DFT results

Formula	System	Functional	Hirshfeld charge on Y [e]	Hirshfeld atomic charge of each Cl [e]	Hirshfeld charge on the diisopropylamido ligand [e]
gaseous YCl2(NiPr2)	name: dichloro(diisopropylamido)yttrium	ωB97X-D3(BJ)	0.66	-0.34	0.03